Calculated properties

chalcopyrite CuAlSe2 [I-42d]
functional: r²SCAN
highest linear electro-optical (Pockels) coefficient: 0.82 pm/V
(n³r)_max: 15.0 pm/V
maximum electro-optic figure of merit n³r/ε (ε along the field): 1.71 pm/V

MgAl2GeN4 [I-42m]
functional: r²SCAN
highest linear electro-optical (Pockels) coefficient: 0.48 pm/V
(n³r)_max: 4.50 pm/V
maximum electro-optic figure of merit n³r/ε (ε along the field): 0.53 pm/V

zinc-blende AlN
functional: r²SCAN
highest linear electro-optical (Pockels) coefficient: 0.90 pm/V
(n³r)_max: 8.03 pm/V
maximum electro-optic figure of merit n³r/ε (ε along the field): 1.00 pm/V